Simulation summary

Task: estimate the r2SCAN result for La2 Li1 Nb1 O6 in P21/c, No. 14.
Answer: shear modulus of elasticity 57 GPa and Young's modulus of elasticity 144 GPa